Calculated properties

crystal & symmetry & theory & result \\
\hline
Li₂SbSe₃ & P1̄, #2 & HSE06 & calculated Eg^dir 2.01 eV; calculated band gap with SOC 1.94 eV \\
MgIn₂GeN₄ & Pc, #7 & HSE06 & calculated Eg^dir 2.12 eV \\
MgGaF5 & C2/c & HSE06 & calculated Eg^dir 8.13 eV \\
Ba₂InGaO₅ & Imma, #74 & HSE06 & calculated Eg^dir 2.91 eV \\
NaBaAlH₆ & F4̄3m, #216 & HSE06 & calculated Eg^dir 3.93 eV \\
NaLa(CO₃)₂ & Pmc2₁, #26 & HSE06 & calculated Eg^dir 6.76 eV \\
K₂ZnSiTe₄ & I4̄2m, #121 & HSE06 & calculated Eg^dir 1.84 eV \\
SrSiO₃ & Pm3̄m, #221 & HSE06 & calculated Eg^dir 5.41 eV \\